r2SCAN meta-GGA run on La3Ta2N6 [I4/mmm], (102) surface finished: work function = 2.83 eV
a constant relaxation time in r²SCAN with spin-orbit coupling run on MgAgAs-type TiPtGe, temperature: 300, doping: 20 finished: Seebeck coefficient with 10²⁰ electrons per cm³ at 300 K from the bands alone = -161 μV/K, Seebeck coefficient with 10²⁰ holes per cm³ at 300 K from the bands alone = 198 μV/K
r2SCAN meta-GGA run on Fe3GaSi2 [P-3m1] finished: density = 7.66 g/cm³, energy above competing phases = 105 meV/atom, cohesive energy = 4.48 eV/atom, states at Fermi level = 0.37 per eV per atom
r2SCAN meta-GGA run on o-phosphorus(V) oxide finished: bulk modulus = 43 GPa; vs lab value: P2O5 (amorphous): bulk modulus 25.3 GPa